When a neutral Ta vacancy defect (Vac_Ta) in TaRh intermetallic in P4/nmm, tetragonal (32-atom supercell) is calculated with r²SCAN, the DOS near EF (about ±0.4 eV) is 0.808 states/eV per atom.
We ran mBEEF on a neutral W vacancy defect (Vac_W) (site 1 of 8) in ordered Ta0.75Nb0.25W2 in P3m1, trigonal (36-atom supercell) and found that its DOS near EF (about ±0.4 eV) is 0.570 states/eV per atom.
When S substituting for C in Zr3AlC2 MAX phase in P63/mmc (1 in 12) is calculated with TM, the DOS near EF (about ±0.4 eV) is 0.311 states/eV per atom.
We ran LDA on AgCuAl2 intermetallic in P3m1, trigonal and found that its DOS near EF (about ±0.4 eV) is 0.297 states/eV per atom.
We ran r²SCAN on a substitutional Si impurity at the P site (Si_P) (site 2 of 2) in B7N5P2 in R3m, rhombohedral (Si doping level: 25%) (remark: doubtful: the k-mesh, or the interpolation on it, may be too coarse) and found that its DOS near EF (about ±0.4 eV) is 0.069 states/eV per atom.
When a substitutional Sn impurity at the Ge site (Sn_Ge) in Sr2Cu3Ga4Ge (strontium copper gallium germanide) in P-4m2, tetragonal (1/4 substitution) is calculated with HSE, the DOS near EF (about ±0.4 eV) is 0.330 states/eV per atom.
We ran HSE on a substitutional Hf impurity at the Ni site (Hf_Ni) in rhombohedral LaNiO3 (Hf doping level: 12.5%) and found that its DOS near EF (about ±0.4 eV) is 0.135 states/eV per atom.
We ran N12 on a neutral Ag-on-Sn antisite (Ag_Sn) (site 2 of 3) in La2AgAu3Sn4 intermetallic in P-4m2, tetragonal (30-atom supercell) and found that its DOS near EF (about ±0.4 eV) is 0.486 states/eV per atom.
We ran HSE on a neutral Mn vacancy (7-fold site) in MnSe in R-3m (24-atom cell) (remark: not the ground state; doubtful: the result may owe much to the strain of another method's geometry) and found that its DOS near EF (about ±0.4 eV) is 0.244 states/eV per atom and its spin polarisation near the Fermi level is 97.32 %.
We ran MS-B86bl on Zn substituting for Pd (site 1 of 4) in Ca2Pd9Bi in P4/mmm (1 in 18) and found that its DOS near EF (about ±0.4 eV) is 0.616 states/eV per atom.
We ran HSEsol on a neutral Hf vacancy defect (Vac_Hf) (site 1 of 4) in Hf4NbCN4 in R3m, rhombohedral (30-atom supercell) and found that its DOS near EF (about ±0.4 eV) is 0.193 states/eV per atom.
When a neutral Zr interstitial (Zr_i) in Ba3ZrTa2O9 (barium zirconium tantalum oxide) in P4/mmm, tetragonal (30-atom supercell) is calculated with HSE, the DOS near EF (about ±0.4 eV) is 0.206 states/eV per atom.
We ran v2-sregTM on Cu6Se3SCl4 in R3, rhombohedral and found that its DOS near EF (about ±0.4 eV) is 0.856 states/eV per atom.
When a substitutional Hg impurity at the Al site (Hg_Al) in MgAg6Al intermetallic in P4/mmm, tetragonal (1/4 substitution) is calculated with r²SCAN+rVV10, the DOS near EF (about ±0.4 eV) is 0.272 states/eV per atom.
We ran GGA-PBEsol on a neutral Pt vacancy defect (Vac_Pt) (site 1 of 4) in CoPt4Ni3Si8 (cobalt platinum nickel silicide) in Pm, monoclinic (32-atom supercell) and found that its DOS near EF (about ±0.4 eV) is 0.266 states/eV per atom.
When Ni3CN in Cmcm, orthorhombic is calculated with GGA-PBEsol, the DOS near EF (about ±0.4 eV) is 0.582 states/eV per atom.
We ran HSE12 on a substitutional Mg impurity at the Bi site (Mg_Bi) in Sc4ZrNi2Bi intermetallic in Fmmm, orthorhombic (1/4 substitution) and found that its DOS near EF (about ±0.4 eV) is 0.502 states/eV per atom.
When a substitutional B impurity at the C site (B_C) (site 2 of 2) in Y2C2Se in P-1, triclinic (1/12 substitution) is calculated with r²SCAN, the DOS near EF (about ±0.4 eV) is 0.275 states/eV per atom.
When a neutral Yb vacancy in YbP in Fm-3m (32-atom cell) is calculated with HSE, the DOS near EF (about ±0.4 eV) is 1.002 states/eV per atom.
When Sc2Zr3C4 (scandium zirconium carbide) in C2/m, monoclinic is calculated with vdW-DF3-opt2, the DOS near EF (about ±0.4 eV) is 0.400 states/eV per atom.
When La2CuO4 (lanthanum copper oxide) in Cmce, orthorhombic is calculated with HSE12, the DOS near EF (about ±0.4 eV) is 0.098 states/eV per atom.
When Co3Pt4Ni in I4/mmm is calculated with r²SCAN, the DOS near EF (about ±0.4 eV) is 0.816 states/eV per atom, the spin polarisation near the Fermi level is -61.35 % and the maximum spin magnetic moment on a single atom is 2.198 μ_B.
We ran HSE on a substitutional Pb impurity at the Mg site (Pb_Mg) (next to 4 Hf and 8 In) in Mg3HfIn4 intermetallic in C2/m, monoclinic (1/12 substitution) and found that its DOS near EF (about ±0.4 eV) is 0.400 states/eV per atom.
When a substitutional Zn impurity at the Al site (Zn_Al) in Sc2AlN (scandium aluminum nitride) in P63/mmc, hexagonal (1/8 substitution) is calculated with HSE, the DOS near EF (about ±0.4 eV) is 0.419 states/eV per atom.
We ran r²SCAN on a neutral B-on-As antisite (B_As) (site 1 of 2) in B3N2As in P3m1, trigonal (48-atom supercell) and found that its DOS near EF (about ±0.4 eV) is 0.061 states/eV per atom.
When InGa2Te4 (indium gallium telluride) in I-4, tetragonal is calculated with r²SCAN (remark: doubtful: this method may have relaxed the cell to another structure than the given one), the DOS near EF (about ±0.4 eV) is 0.309 states/eV per atom.
When a substitutional N impurity at the O site (N_O) (4-fold site) in güggenite (MgCu2O3) (1/24 substitution) is calculated with HSE, the DOS near EF (about ±0.4 eV) is 0.192 states/eV per atom.
When WAl5 intermetallic in P6322, hexagonal is calculated with SCAN+rVV10, the DOS near EF (about ±0.4 eV) is 0.185 states/eV per atom.
We ran vdW-DF3-opt1 on HfPd6Zn5 intermetallic in Cmmm, orthorhombic and found that its DOS near EF (about ±0.4 eV) is 0.340 states/eV per atom.
We ran SOGGA on La6SiP2S3 in C2/m and found that its DOS near EF (about ±0.4 eV) is 0.352 states/eV per atom.
We ran HSE on Ca2LaAg2Al7 intermetallic in R-3m, rhombohedral and found that its DOS near EF (about ±0.4 eV) is 0.310 states/eV per atom.
We ran r²SCAN+D3(BJ)-ATM+SOC on Hf3Ti3VN7 (hafnium titanium vanadium nitride) in R3m, rhombohedral and found that its DOS near EF (about ±0.4 eV) is 0.430 states/eV per atom.